| Compound | Space group | System | Method | Remark | Result |
|---|---|---|---|---|---|
| (2,4-dimethylpentadienyl)(ethylcyclopentadienyl)ruthenium adsorbed on amorphous SiO2 with 4.1 F per nm² | - | coverage 0.69 per nm², intact | r2SCAN+rVV10 | one small patch, and a learned potential made the glass; the surface is metastable, as it has a lower form | min. nonbonded d(H···F), H in adsorbate, F in surface 2.37 angstrom; largest change in Ru-C bond length on adsorption 0.049 angstrom; largest C-C bond length change, adsorbed minus free molecule 0.012 angstrom |
| zinc-blende InP | F-43m | interstitial P, charge +2, spin 1/2, about C3v symmetry, nucleus: P with 3 P at 2.34 Å and 3 In at 2.91 Å, part of the defect and with the most spin | HSE06 | this charge is never the stable one; the isotropic part lacks core polarization | ³¹P isotropic hyperfine interaction a_iso 494 MHz; ³¹P anisotropic hyperfine coupling constant b (A∥ = a + 2b) 183 MHz |
| ScCl3* dissociation to ScCl2* and Cl* on the Al/Sc-terminated Al3Sc(111) surface with 10.3 preadsorbed Sc atoms per nm² | - | 1.16 nm² cell | harmonic transition-state theory on r2SCAN+rVV10//rev-vdW-DF2 | the same calculation in rev-vdW-DF2 missed its lab check on clean surfaces' barriers; may be too fast, as any rise to the separated fragments isn't counted | log10 of the reactive sticking probability at 300 °C 0.0 |
| amorphous InGaZnO4 quenched at 3 K/ps | - | O atom (bonded to 1 In, 2 Ga and 1 Zn; 3.58 Å from the defect) at an O vacancy (charge 0; the missing O was bonded to 2 Ga and 1 Zn; nearest metals Zn at 1.4 Å, Ga at 1.6 Å, Ga at 2.6 Å, Ga at 3.2 Å and Zn at 3.5 Å) | LAK on r2SCAN geometries | such values missed their lab check; a learned potential made the glass | electric quadrupole coupling constant C_Q of the O-17 nucleus 3.52 MHz |
| amorphous Al2O3/monolayer WSe2 stack | - | O atom (bonded to 4 Al at 1.86 to 2.27 Å; 6.1 Å into the amorphous Al2O3 from the interface) in a stack | r2SCAN ΔSCF on HSE06+D3(BJ) geometries | atoms' shifts narrowly missed their lab check; one small model of the interface | ΔEB(O 1s) referenced to the average line position inside the a-Al2O3 layer -0.12 eV |
| clean NiAl(110) | - | surface Al atom (bonded to 6 Ni and 3 Al, and to O of the adsorbate; 0.2 Å above the adsorbate-free surface's top heavy atom; one of 2 alike) beside intact adsorbed CO2, coverage 1.08 per nm² | RPBE ΔSCF on r2SCAN+rVV10 geometries | its lab check passed, but had no case like this; at best metastable, as a reacted form is lower | Al 2p3/2 BE shift from the substrate signal 0.56 eV |
| O-site N dopant in amorphous InGaZnO (In/Ga/Zn = 1/1/2) | - | at an O site originally bonded to Ga at 1.90 Å, Zn at 2.08 Å, In at 2.09 Å, Zn at 2.25 Å | HSE06 | a learned potential made the glass; not checked against measurements, and a related check on crystals missed; one site in one model | ε(+1/-1) − Ev 0.98 eV |
| clean RuAl(110) | - | surface Ru atom (bonded to 6 Al and 4 Ru, and to 2 C and Co of the adsorbate; 0.1 Å above the adsorbate-free surface's top heavy atom) beside reacted dicobalt hexacarbonyl tert-butylacetylene (split into C10H9Co2O4 (on Al and Ru), 2 × CO (on Ru) and H (on Ru)), coverage 1.00 per nm² | r2SCAN+rVV10 | other products may be lower | Ru(surface)-Co(adsorbate) bond distance 2.59 angstrom |
| the (213) twin boundary in β-Sn | - | - | r2SCAN | not checked against measurements; r2SCAN puts another bulk phase lower; a lower structure may exist; may depend on the cell's size | W_sep (work of separation) 0.64 J/m^2 |
| gas-phase reaction SiCl(CH3)3 + Si(OOH)(OSiH3)3 → Si(CH3)3(OOSi(OSiH3)3) + HCl | - | second reactant: a molecular model of a hydroperoxide; surface modeled: silica | ωB97X-D3(BJ) | - | singlet TS entropy relative to isolated reactants (T = 298 K, p = 1 bar) -195.2 J/(mol K); ΔE_ZPE (singlet TS minus separated reactants) 3.7 kJ/mol |
| process RuH2F2(g) + e⁻ → RuHF2(g) + H⁺(g) + 2e⁻ | - | - | r2SCAN-D4//ωB97X-D3(BJ) | not checked against measurements | minimum energy thermochemically required for the reaction at 0 K 16.12 eV |
| gas-phase reaction SiH2(NHtBu)2 + H2O → SiH(NHtBu)2(OH) + H2 | - | - | ωB97M-V//PBE0-D3(BJ) | not checked against measurements; the barrier from the reactants' complex may be much higher | one-step barrier height in enthalpy at 298 K with respect to the free reactants 119.2 kJ/mol; Gibbs free energy of activation at 298 K and 1 bar (one step, relative to separated reactants) 167 kJ/mol; Gibbs free energy of activation at 500 K and 1 bar (one step, relative to separated reactants) 200 kJ/mol; Gibbs free energy of activation at 700 K and 1 bar (one step, relative to separated reactants) 233 kJ/mol |
| gas-phase dissociative attachment (e + Ta(SiH3)Cl4 → SiH3⁻ + TaCl4) | - | - | r2SCAN-D4//ωB97X-D3(BJ) | not checked against measurements | minimum energy thermochemically required for the reaction at 0 K 0.56 eV |
| titanium(III) nitride | Fm-3m | vacancy-assisted gold migration, on N's site, paired with a vacancy of N | r2SCAN | - | q_Bader(Au) at the transition state -1.16 e; transition-state gold magnetic moment 0.0 μB; saddle-point relaxation volume 23.3 Å^3; closest Au-Ti contact in the saddle-point configuration 2.36 angstrom; closest Au-N contact in the saddle-point configuration 2.94 angstrom |
| bilayer of a-HfO2 on top of a-In3GaZn2O8 | - | O atom (bonded to 1 Ga at 1.80 Å, 1 Zn at 1.95 Å and 1 In at 2.14 Å; 3.0 Å from the defect's centre; 1.7 Å into the amorphous In3GaZn2O8 from the interface) at an O vacancy with added F (charge +1; 0.6 Å into the amorphous In3GaZn2O8 from the interface) in a stack | r2SCAN ΔSCF on HSE06 geometries | atoms' shifts narrowly missed their lab check; one small model of the interface; includes a wider rearrangement of the stack | ΔEB(O 1s) referenced to the average line position inside the a-In3GaZn2O8 layer without the defect 0.33 eV |
| two-atom system of uncharged Ni and Pd in free space | - | lowest electronic state found, relative to the separate atoms | scalar-relativistic ωB97M-V | not checked against measurements | E_int at R = 0.7 Å 572.8 eV; E_int at R = 0.8 Å 333.5 eV; E_int at R = 0.9 Å 203.1 eV; E_int at R = 1 Å 126.4 eV; E_int at R = 1.1 Å 78.95 eV; E_int at R = 1.2 Å 49.22 eV |